crystal & space group & method & E_form [eV atom⁻¹] \\
\hline
RuWO4 & P21 & r²SCAN & -1.78 \\
ordered In0.5Ga0.5Sb2 & Cm & r2SCAN+rVV10 & -0.11 \\
BiSbSe4 & C2/m & r2SCAN+rVV10 & -0.29 \\
TiNi2BiO6 & P212121 & r2SCAN+U+rVV10 & -1.79 \\
Pr2K2Sb2O & I4/mmm & r²SCAN & -1.56 \\
VY2Te5 & Cmcm & r2SCAN+rVV10 & -1.18 \\
SnCu3Li7Na4Te9 & C2221 & r²SCAN & -0.81 \\
Sr2LaMn2FeO9 & P-3c1 & r2SCAN+U & -2.67 \\